DFT results

Al1 O4 Sb1 Sr1 (space group P2_1/c, no. 14) by DFT (r2SCAN) → V/N 15.3 Å^3/atom
In2 O4 Sn1 (space group Pbca, no. 61) by r2SCAN+rVV10 → V/N 15.1 Å^3/atom
As1 Cu1 Ge1 Hf1 (space group P4/nmm, no. 129) by DFT (r2SCAN) → V/N 16.4 Å^3/atom
C5 Mn1 Ta4 (space group R-3m, no. 166) by DFT (r2SCAN) → V/N 10.7 Å^3/atom